Simulation summary

Within DFT (PBEsol), Cr<sub>6</sub>GaP in #200 is found to have a bulk modulus of 260 GPa.
AgZnBi in #12 was studied in PET-OMat-S (machine-learned potential), where its bulk modulus equals 54 GPa.
Within MACE-MPA-0 (machine-learned potential), Fe2PtAu3Ir2 in Pmmm is found to have a bulk modulus of 196 GPa.
Pb<sub>2</sub>ZnWO<sub>6</sub> in #225 was studied in PET-OMat-S (machine-learned potential), where its bulk modulus equals 137 GPa.
Within MACE-MPA-0 (machine-learned potential), LuSnO in #129 is found to have a bulk modulus of 74 GPa.
IrSb in #225 was studied in PET-MAD-S 1.6 (machine-learned potential), where its bulk modulus equals 130 GPa.
Within r2SCAN meta-GGA, In<sub>4</sub>GaPAs<sub>4</sub> in #44 is found to have a bulk modulus of 61 GPa.
Within r2SCAN meta-GGA, PtZn<sub>7</sub>Ni in #42 (cell parameters taken from PtZn<sub>7</sub>Ag) is found to have a bulk modulus of 85 GPa.